Computed values

Formula	Theory	Remark	Result
P-3m1 La2O3(0001) on a R-3m Bi2Te2S(0001) substrate	r2SCAN+rVV10	-	ideal work of separation 0.29 J/m²; shortest distance across the interface 3.17 Å; interface dipole potential step ΔV 0.02 eV
P6/mmm TiB2(10-11) on an Ia-3 In2O3(110) substrate	r2SCAN+rVV10	this method failed a lab check: work of separation	ideal work of separation 2.51 J/m²
monolayer ZrSe2 on Sn(101)	r2SCAN+rVV10	-	work of adhesion W_adh for rigid separation 0.467 J/m²; interfacial spacing 3.006 Å; contact work function 4.161 eV; ΔE_vac on adding the sheet 0.950 eV
β-Al0.75In0.25GaO3/β-Al0.5In0.5GaO3 heterojunction, strained to β-Al0.75In0.25GaO3 (010)	a dielectric-dependent hybrid + SOC	this method failed a lab check: barrier for holes	valence band offset of the first layer with respect to the second layer -0.212 eV
a-BeO–4H-SiC interface	r2SCAN with hybrid band edges	a learned potential made the glass; this method failed a lab check: barrier for electrons	ΔEc (barrier for electrons) 2.532 eV
bilayer with PtTeSe on top of Cu2WS4	r2SCAN+rVV10	-	Eb 13.58 meV/Å²; interlayer spacing 3.301 Å; potential step due to the interface dipole 0.046 eV
P63/mmc Hf(0001) on Cmc21 Ca3Ti2O7(100)	r2SCAN+rVV10	-	shortest distance across the interface 2.02 Å; interface dipole potential step ΔV 3.07 eV
SrSi/Si(110) metal-semiconductor junction, with Ga segregation	r2SCAN	-	interface energy per unit area 0.48 J/m²